DFT results

## clean AlN(10-10), F atom (bonded to C; F-C 1.30 Å; one of 2 alike) of intact adsorbed hexafluorobutadiene, adsorption density 1.08 nm⁻²
HSE06 ΔSCF on r2SCAN+rVV10 geometries results
remark: not checked against measurements; at best metastable, as a reacted form is lower
ΔBE F 1s vs. gaseous C4F6 reference (F bonded to C, r(F–C) 1.31 Å): -1.28 eV

## bare m-HfO2(001) surface, F atom (bonded to C, and to Hf of the surface; F-C 1.43 Å, F-surface Hf 2.43 Å) of intact adsorbed hexafluorobutadiene, adsorption density 0.95 nm⁻²
r2SCAN ΔSCF on r2SCAN+rVV10 geometries results
remark: not checked against measurements; the surface is metastable, as it has a lower form; at best metastable, as a reacted form is lower; a bond of the surface opens
shift in fluorine 1s binding energy from that of fluorine bonded to carbon at a distance of 1.35 Å in C4F6 vapour: -0.81 eV
initial-state part of the F 1s shift (relative to F bonded to C in gaseous C4F6, 1.35 Å from its heavy neighbour): 1.03 eV
final-state (screening) part of the F 1s shift (relative to F bonded to C in gaseous C4F6, 1.35 Å from its heavy neighbour): -1.84 eV

## bare α-Al2O3(1-102), F atom (bonded to Al of the surface; accepting an H bond from O) of reacted HF (split into F (on Al) and H (on O)), coverage 0.82 per nm²
PBEsol ΔSCF on r2SCAN+rVV10 geometries results
remark: not checked against measurements; other products may be lower
chemical shift ΔE_b of the fluorine 1s binding energy relative to fluorine bonded to hydrogen in HF vapour: -4.55 eV

## Si3N4(0001) (β phase, NH2: 6.0 nm⁻², NH: 6.0 nm⁻²), F atom (in ClF, which has no bond to the surface; bonded to Cl; accepting an H bond from N) of reacted ClF3 (split into ClF2 (with no bond to the surface) and F (on N)), adsorption density 0.67 nm⁻²
r2SCAN ΔSCF on r2SCAN+rVV10 geometries results
remark: not checked against measurements; other products may be lower; less sure, as electrons probably drifted into a level that the hole pulls down
core-level F 1s binding-energy shift relative to F bonded to Cl in gaseous ClF3, a mean over 3 such atoms: -4.68 eV
ΔBE_final(F 1s) vs. F bonded to Cl in gas-phase ClF3, averaged over 3 atoms of this kind: -1.54 eV